Computed values

Within r²SCAN with HSE06 band edges, ordered Mg0.25Zn0.75S (P-43m) is found to have a p-type pinning energy E_pin(p) − E_VBM of -0.04 eV and an n-type doping limit below the CBM of 0.08 eV.

Within r²SCAN with HSE06 band edges, CuPt-type In0.5Ga0.5P is found to have a p-type pinning energy E_pin(p) − E_VBM of -0.49 eV and an n-type doping limit below the CBM of -0.53 eV.